{"compound": "ScRhTe", "space_group": "#186", "method": "r2SCAN", "formation energy [eV atom⁻¹]": -0.91}
{"compound": "Sr4Zn4Ge19", "space_group": "#217", "method": "r2SCAN", "formation energy [eV atom⁻¹]": -0.24}
{"compound": "Sr5Sc2Nb3Te5", "space_group": "I4/mmm", "method": "PBEsol", "formation energy [eV atom⁻¹]": -1.10}
{"compound": "La2Te2S", "space_group": "#36", "method": "r²SCANh", "formation energy [eV atom⁻¹]": -2.15}
{"compound": "NiIr3Si3As", "space_group": "#146", "system": "without spin polarization", "method": "r2SCAN", "formation energy [eV atom⁻¹]": -0.28}
{"compound": "MgHf2N3", "space_group": "P-3m1", "method": "r2SCAN", "formation energy [eV atom⁻¹]": -1.74}
{"compound": "Dy6PtCl10", "space_group": "#2", "method": "r²SCAN+rVV10", "formation energy [eV atom⁻¹]": -2.30}
{"compound": "RbGaO2", "space_group": "#61", "method": "r2SCAN", "formation energy [eV atom⁻¹]": -2.01}
{"compound": "HfGeO4", "space_group": "I41/a", "method": "r²SCAN0", "formation energy [eV atom⁻¹]": -2.89}
{"compound": "Y3Cu4Si4", "space_group": "#71", "method": "r2SCAN", "formation energy [eV atom⁻¹]": -0.68}
{"compound": "Y2Sc2O4(OH)2Se", "space_group": "#65", "method": "vdW-DF-cx", "formation energy [eV atom⁻¹]": -2.79}
{"compound": "TlInP2", "space_group": "#122", "method": "r²SCAN+rVV10", "formation energy [eV atom⁻¹]": -0.09}